First-principles data

According to DFT-r2SCAN, monoclinic ordered Sn0.375Si0.625 in Cm has an E_form of 0.13 eV atom⁻¹.

According to rSCAN, tetragonal ordered Ba0.25Sr0.25Ca0.5NiSi in I4mm (remark: doubtful: it includes the strain energy of another functional's geometry) has an E_form of -0.52 eV atom⁻¹.